compound; symmetry; case; theory; result
triclinic Sn3Pb5TiCs12S4; P1; start: r²SCAN; G0W0 from r2SCAN; "minimum direct gap from r²SCAN-based G₀W₀ 1.97 eV; direct QP gap minus fundamental QP gap (G_0W_0 from r2SCAN) 0.23 eV"
Mn2Co4SiAs; P21/m; (011) surface; r2SCAN; work function Φ 4.30 eV